Simulation summary

crystal	space group	system	theory	result
ordered Ga0.5Al0.5Sb	Pmn21	-	PBE	lowest optical phonon at the zone centre (negative if imaginary) 53.09 cm⁻¹
TaW3Si8	C2/m	-	PET-MAD-S 1.6 (machine-learned potential)	lowest optical phonon at the zone centre (negative if imaginary) 107.6 cm⁻¹
ordered Mg0.5Zn0.5O	Pmc21	-	PET-MAD-S 1.6 (machine-learned potential)	lowest optical phonon at the zone centre (negative if imaginary) 98.69 cm⁻¹
ordered Sc0.6Ga0.4N	I4/mmm	-	PET-OMAD-S (machine-learned potential)	lowest optical phonon at the zone centre (negative if imaginary) 84.84 cm⁻¹
Pb2ZrTiO6	P4/mmm	-	SevenNet-0 (machine-learned potential)	lowest optical phonon at the zone centre (negative if imaginary) -280.8 cm⁻¹
Cu3ZnF8	Cmmm	-	SevenNet-l3i5 (machine-learned potential)	lowest optical phonon at the zone centre (negative if imaginary) 29.19 cm⁻¹
TaW	Cmmm	-	CHGNet 0.3.0 (machine-learned potential)	lowest optical phonon at the zone centre (negative if imaginary) 34.58 cm⁻¹
Lu4AsPSe3	P-6m2	-	PET-MAD-S 1.6 (machine-learned potential)	lowest optical phonon at the zone centre (negative if imaginary) -30.16 cm⁻¹
2H-SiC	-	+2% biaxial (11-20) strain at constant perpendicular cell length	GFN1-xTB (tight binding)	lowest optical phonon at the zone centre (negative if imaginary) 235.8 cm⁻¹
Sr4GeBr4	P-43m	on the lattice of Ca4GeBr4	PET-OMat-S (machine-learned potential)	lowest optical phonon at the zone centre (negative if imaginary) 28.55 cm⁻¹
Hf4ZrTiSi2O16	P-4m2	-	PET-OMat-S (machine-learned potential)	lowest optical phonon at the zone centre (negative if imaginary) 61.65 cm⁻¹
Li2AgAl	F-43m	-	PET-OMat-S (machine-learned potential)	lowest optical phonon at the zone centre (negative if imaginary) 167.9 cm⁻¹
LaFeSi	P4/nmm	-1.5% [001] uniaxial strain	PBEsol	lowest optical phonon at the zone centre (negative if imaginary) 98.31 cm⁻¹
ScPb2TaO6	Amm2	-	SevenNet-0+D3(BJ) (machine-learned potential)	lowest optical phonon at the zone centre (negative if imaginary) 43.32 cm⁻¹
MgTi	R-3m	-	PET-OMat-S (machine-learned potential)	lowest optical phonon at the zone centre (negative if imaginary) 127.4 cm⁻¹
CdZn3S3Se	Pm	-	PBEsol	lowest optical phonon at the zone centre (negative if imaginary) 43.52 cm⁻¹; mean electronic relative permittivity 6.389; long-wavelength refractive index (mean over directions) 2.528